Si(110) with a monolayer of H (one on each outermost Si atom), etch step Br2(g) → Br (held as an anion, near the surface but with no covalent bond to it) + Br (on the site's own Si and its neighbour Si), with the surface's Si-Si (the named bond) parted (the first reaction of Br2 near the Si-Si chain bond of (*Si)(*SiH)SiBr2; once the site has reacted with 1 HBr), in-plane cell area of 1.25 nm²; rev-vdW-DF2//r²SCAN+rVV10 (remark: r2SCAN+rVV10 missed its lab check on barriers; another bond may react more easily); activation barrier (from the adsorbed state): 0.47 eV; transition-state energy (relative to the separated reactants): 0.03 eV; reverse barrier: 0.22 eV; overall barrier (largest rise from any state to a later one): 0.47 eV
amorphous SiO2 with 1.4 free OH per nm², etch step (*O)3Si(OH) + HCl(g) → (*O)2SiCl(OH) + *OH (HCl breaking the Si-O back bond), at the Si that starts bonded to O at 1.62, O at 1.63, O at 1.65 and O at 1.66 Å, whose 1.66 Å bond breaks, 1.45 nm² cell; HSE06-D3(BJ)//r²SCAN+rVV10 with a ωB97M-V cluster correction (remark: r2SCAN+rVV10 missed its lab check on barriers; one patch of a glass that a learned potential made; one site of one small amorphous model; the surface is metastable, as it has a lower form); activation barrier (from the adsorbed state): 0.92 eV; transition-state energy (relative to the separated reactants): 0.55 eV; reverse barrier: 1.94 eV
β-Si3N4(0001) with 6.0 OH and 6.0 NH per nm², etch step (*N)2(*NH)Si(OH) + H2O(g) + H2O(g) → (*N)(*NH)Si(OH)2 + *NH + H2O(g) (H2O breaking the Si-N back bond (to *N), with a second H2O as the proton's relay), 1.50 nm² cell; rev-vdW-DF2//r²SCAN+rVV10 (remark: r2SCAN+rVV10 missed its lab check on barriers; the surface is metastable, as it has a lower form); activation barrier (from the adsorbed state): 2.02 eV; transition-state energy (relative to the separated reactants): 0.88 eV; reverse barrier (from an intermediate): 0.79 eV
Ge(111), with one H on each top Ge atom, etch step (*Ge)GeHF2 → *GeF + GeHF(g) (GeHF leaving), 1.25 nm² cell; rev-vdW-DF2//r²SCAN+rVV10 (remark: r2SCAN+rVV10 missed its lab check on barriers; the products lie above the transition state; the saddle covers only part of the step); activation barrier: 1.19 eV; overall barrier (largest rise from any state to a later one, desorption included): 1.71 eV